crystal, case, method, remark, ⁷⁵As isotropic hfcc [MHz], axial hyperfine interaction parameter b for ⁷⁵As (where A∥ = a + 2b) [MHz]
4H-SiC, "As-vacancy pair (As(Si)–V(C)), 4H polytype, charge +2, spin 1/2, on the hexagonal site of C and the hexagonal site of Si, about C3v symmetry, nucleus: As with 3 C at 1.95 Å, part of the defect and with the most spin", HSE06, the isotropic part lacks core polarization; in a test radical the isotropic part was over 25% off the all-electron value, 1227, 91.1
zinc-blende GaAs, "Ga on the As site (Ga(As)), charge -1, spin 1/2, about C3v symmetry, nucleus: As with 4 Ga at 2.44 to 2.48 Å, 3.95 Å from the atom with the most spin, mean of 3 alike", DD-PBE0 on HSE06 geometries, the isotropic part lacks core polarization, 32.7, 13.4